orthorhombic Mg₆AlSn (Amm2, No. 38) / r²SCAN / V_zz at the Al nucleus: 1.56 ×10²¹ V/m² / EFG asymmetry parameter η at the Al site: 0.08 / Al NQCC (absolute value): 5.53 MHz / highest NQR transition frequency for Al: 1.66 MHz / V_zz at the Sn nucleus: 3.44 ×10²¹ V/m² / EFG asymmetry parameter η at the Sn site: 0.82
monoclinic MnVO₄ (C2/m, No. 12) / r2SCAN+U / V_zz at the Mn nucleus: -0.52 ×10²¹ V/m² / EFG asymmetry parameter η at the Mn site: 0.54 / Mn NQCC (absolute value): 4.14 MHz / highest NQR transition frequency for Mn: 1.18 MHz / V_zz at the V nucleus: -3.60 ×10²¹ V/m² / EFG asymmetry parameter η at the V site: 0.07
hexagonal Ni₃Pd₃Ge₂Si (P6̄2m, No. 189) / r²SCAN / V_zz at the Si nucleus: -1.40 ×10²¹ V/m² / EFG asymmetry parameter η at the Si site: 0.00
La2AgC (Cmcm) / r²SCAN / V_zz at the Ag nucleus: -11.2 ×10²¹ V/m² / EFG asymmetry parameter η at the Ag site: 0.66 / V_zz at the C nucleus: 0.49 ×10²¹ V/m² / EFG asymmetry parameter η at the C site: 0.56
orthorhombic TaNb₂WTe₈ (Imm2, No. 44) / r2SCAN+rVV10 / V_zz at the Ta nucleus: -20.4 ×10²¹ V/m² / EFG asymmetry parameter η at the Ta site: 0.24 / Ta NQCC (absolute value): 1562 MHz / highest NQR transition frequency for Ta: 333 MHz / V_zz at the Nb nucleus: -7.73 ×10²¹ V/m² / EFG asymmetry parameter η at the Nb site: 0.15
Zr2BiSb (P63/mmc) / r2SCAN+rVV10 / V_zz at the Zr nucleus: -3.00 ×10²¹ V/m² / EFG asymmetry parameter η at the Zr site: 0.00 / Zr NQCC (absolute value): 12.8 MHz / highest NQR transition frequency for Zr: 3.84 MHz / V_zz at the Bi nucleus: -6.70 ×10²¹ V/m² / EFG asymmetry parameter η at the Bi site: 0.00
Sr(NO3)2 (Fdd2) / r²SCAN / V_zz at the Sr nucleus: -1.81 ×10²¹ V/m² / EFG asymmetry parameter η at the Sr site: 0.56 / Sr NQCC (absolute value): 13.4 MHz / highest NQR transition frequency for Sr: 2.17 MHz / V_zz at the N nucleus: -0.60 ×10²¹ V/m² / EFG asymmetry parameter η at the N site: 0.38
tetragonal Mg₄RhAu₃ (P4/mmm, No. 123) / r²SCAN / V_zz at the Rh nucleus: 2.87 ×10²¹ V/m² / EFG asymmetry parameter η at the Rh site: 0.00
triclinic RbKSnS₃ (P1̄, No. 2) / r2SCAN+rVV10 / V_zz at the Rb nucleus: -2.79 ×10²¹ V/m² / EFG asymmetry parameter η at the Rb site: 0.86 / Rb NQCC (absolute value): 8.99 MHz / highest NQR transition frequency for Rb: 5.02 MHz / V_zz at the K nucleus: 0.87 ×10²¹ V/m² / EFG asymmetry parameter η at the K site: 0.29
tetragonal Ru₂RhGa₃ (P4/mmm, No. 123) / r²SCAN / V_zz at the Ru nucleus: 0.85 ×10²¹ V/m² / EFG asymmetry parameter η at the Ru site: 0.00 / Ru NQCC (absolute value): 9.47 MHz / highest NQR transition frequency for Ru: 2.84 MHz / V_zz at the Rh nucleus: -1.27 ×10²¹ V/m² / EFG asymmetry parameter η at the Rh site: 0.00
tetragonal TiIr₂Pd (P4/mmm, No. 123) / r²SCAN / V_zz at the Ti nucleus: -1.38 ×10²¹ V/m² / EFG asymmetry parameter η at the Ti site: 0.00 / Ti NQCC (absolute value): 8.23 MHz / highest NQR transition frequency for Ti: 1.76 MHz / V_zz at the Pd nucleus: -1.46 ×10²¹ V/m² / EFG asymmetry parameter η at the Pd site: 0.00
WRu4Al3 (I4/mmm) / r²SCAN / V_zz at the W nucleus: -1.97 ×10²¹ V/m² / EFG asymmetry parameter η at the W site: 0.00 / V_zz at the Ru nucleus: 1.99 ×10²¹ V/m² / EFG asymmetry parameter η at the Ru site: 0.77 / Ru NQCC (absolute value): 22.1 MHz / highest NQR transition frequency for Ru: 6.08 MHz